First-principles data

According to PBEsol, a 2D slab of FeRuBr6 (strained -1.6% along both in-plane axes) (remark: doubtful) has an average nearest-neighbor distance ⟨dNN⟩ of 2.472 angstrom, an out-of-plane distance between the outermost atoms of 2.862 angstrom, a minimum first-shell coordination distance d_min of Br of 2.466 angstrom and a longest Br–neighbour distance in the first coordination sphere of 2.507 angstrom.
According to PBE, PdAu (P4/mmm) (lattice parameters set to AuCu values) has an average nearest-neighbor distance ⟨dNN⟩ of 2.740 angstrom and a Pd-site bond length averaged over the 12 nearest neighbours of 2.771 angstrom.
According to LDA, Mo3W2Nb (C2/m) (ε_biax = +1.6% in the (001) plane, all other strains zero) has an average nearest-neighbor distance ⟨dNN⟩ of 2.724 angstrom, a minimum first-shell coordination distance d_min of Mo of 2.699 angstrom and a longest Mo–neighbour distance in the first coordination sphere of 2.765 angstrom.
At the PBEsol level, Nb2BiTaLi4O12 (R3) (+3% uniaxial deformation along [0001], cell otherwise fixed) shows an average nearest-neighbor distance ⟨dNN⟩ of 1.961 angstrom, a minimum first-shell coordination distance d_min of Li of 1.978 angstrom and a longest Li–neighbour distance in the first coordination sphere of 2.260 angstrom.
At the PBE level, a 2D slab of GeSb2Te4 shows an average nearest-neighbor distance ⟨dNN⟩ of 2.990 angstrom, an out-of-plane distance between the outermost atoms of 11.16 angstrom, a unit-cell parameter a of 4.268 angstrom and a Sb-site bond length averaged over the 6 nearest neighbours of 3.102 angstrom.
According to PBEsol, a 2D slab of ordered Ge0.5Sn0.5S2 has an average nearest-neighbor distance ⟨dNN⟩ of 2.446 angstrom, an out-of-plane distance between the outermost atoms of 2.901 angstrom, a unit-cell parameter a of 3.518 angstrom, a cell length b of 6.110 angstrom and a Ge-site bond length averaged over the 6 nearest neighbours of 2.434 angstrom.
At the PBEsol level, HfTi4V2N7 (R3m) (-2.25% biaxial strain in the (0001) plane, other dimensions held) shows an average nearest-neighbor distance ⟨dNN⟩ of 2.063 angstrom, a minimum first-shell coordination distance d_min of Hf of 2.168 angstrom and a longest Hf–neighbour distance in the first coordination sphere of 2.168 angstrom.
According to LDA, HfGeTiO6 (P3m1) (lattice parameters set to HfZrTiO6 values) has an average nearest-neighbor distance ⟨dNN⟩ of 2.030 angstrom and a Ge-site bond length averaged over the 8 nearest neighbours of 2.088 angstrom.
According to PBE, Zr4CoAu (I422) (+1.2% shear strain between [100] and [001]) has an average nearest-neighbor distance ⟨dNN⟩ of 2.776 angstrom, a minimum first-shell coordination distance d_min of Au of 2.671 angstrom and a longest Au–neighbour distance in the first coordination sphere of 2.851 angstrom.
At the rev-vdW-DF2 level, Sn2ReMoS8 (Pmm2) (+1% uniaxial deformation along [001], cell otherwise fixed) shows an average nearest-neighbor distance ⟨dNN⟩ of 2.446 angstrom, a minimum first-shell coordination distance d_min of Re of 2.387 angstrom and a longest Re–neighbour distance in the first coordination sphere of 2.413 angstrom.
According to PBEsol, a 2D slab of GeVS2Se2 has an average nearest-neighbor distance ⟨dNN⟩ of 2.388 angstrom, an out-of-plane distance between the outermost atoms of 3.125 angstrom, a unit-cell parameter a of 3.240 angstrom, a cell length b of 6.176 angstrom and a Ge-site bond length averaged over the 6 nearest neighbours of 2.467 angstrom.
According to r2SCAN, Cd3Mg4O7 (Imm2) (+1% uniaxial strain along [010], other dimensions held) has an average nearest-neighbor distance ⟨dNN⟩ of 2.027 angstrom, a minimum first-shell coordination distance d_min of Cd of 2.200 angstrom and a longest Cd–neighbour distance in the first coordination sphere of 2.227 angstrom.
At the PBE level, a sheet of Mn2PBiS6 shows an average nearest-neighbor distance ⟨dNN⟩ of 2.286 angstrom, an out-of-plane distance between the outermost atoms of 3.478 angstrom, a unit-cell parameter a of 6.230 angstrom and a Bi-site bond length averaged over the 4 nearest neighbours of 2.697 angstrom.
At the r2SCAN level, WZrO5 (Pm) (ε_biax = +2% in the (001) plane, all other strains zero) shows an average nearest-neighbor distance ⟨dNN⟩ of 1.907 angstrom, a minimum first-shell coordination distance d_min of W of 1.798 angstrom and a longest W–neighbour distance in the first coordination sphere of 2.166 angstrom.
At the PBEsol level, GeCSe4 (C2/m) (lattice parameters set to SnCSe4 values) shows an average nearest-neighbor distance ⟨dNN⟩ of 2.118 angstrom and a Ge-site bond length averaged over the 7 nearest neighbours of 2.994 angstrom.
According to PBE, ZrTiO4 (Cmmm) (+2% biaxial strain in the (001) plane, other dimensions held) has an average nearest-neighbor distance ⟨dNN⟩ of 2.036 angstrom, a minimum first-shell coordination distance d_min of Ti of 2.021 angstrom and a longest Ti–neighbour distance in the first coordination sphere of 2.027 angstrom.
According to PBE, AuAgF4 (I4/mcm) (lattice parameters set to NaAuF4 values) has an average nearest-neighbor distance ⟨dNN⟩ of 2.064 angstrom and an Ag-site bond length averaged over the 8 nearest neighbours of 2.509 angstrom.
At the PBEsol level, Al4NiRu (I4/mmm) (ε_biax = -1.5% in the (001) plane, all other strains zero) shows an average nearest-neighbor distance ⟨dNN⟩ of 2.469 angstrom, a minimum first-shell coordination distance d_min of Ni of 2.469 angstrom and a longest Ni–neighbour distance in the first coordination sphere of 2.706 angstrom.
According to PBEsol, ordered In0.6Al0.4P0.6As0.4 (Imm2) (lattice parameters set to Ga3Al2P3As2 values) has an average nearest-neighbor distance ⟨dNN⟩ of 2.357 angstrom and an In-site bond length averaged over the 4 nearest neighbours of 2.452 angstrom.
According to PBE, WSnO5 (Pmn21) (+2.4% uniaxial deformation along [001], cell otherwise fixed) has an average nearest-neighbor distance ⟨dNN⟩ of 1.909 angstrom, a minimum first-shell coordination distance d_min of W of 1.796 angstrom and a longest W–neighbour distance in the first coordination sphere of 2.126 angstrom.
According to rVV10, WSe2 (P63/mmc) (on the lattice of WS2) has an average nearest-neighbor distance ⟨dNN⟩ of 2.534 angstrom and a Se-site bond length averaged over the 3 nearest neighbours of 2.534 angstrom.
According to r2SCAN, MnO2 (P42nm) (ε_biax = +3% in the (001) plane, all other strains zero) has an average nearest-neighbor distance ⟨dNN⟩ of 1.886 angstrom, a minimum first-shell coordination distance d_min of O of 1.886 angstrom and a longest O–neighbour distance in the first coordination sphere of 1.958 angstrom.
At the PBE level, PbGeSe2 (P4/mmm) (on the lattice of CdPbSe2) shows an average nearest-neighbor distance ⟨dNN⟩ of 2.990 angstrom and a Ge-site bond length averaged over the 6 nearest neighbours of 2.993 angstrom.
According to r2SCAN+D3(BJ), ZrGeTe4 (Cmc21) (-3.6% uniaxial deformation along [001], cell otherwise fixed) has an average nearest-neighbor distance ⟨dNN⟩ of 2.717 angstrom, a minimum first-shell coordination distance d_min of Ge of 2.656 angstrom and a longest Ge–neighbour distance in the first coordination sphere of 2.814 angstrom.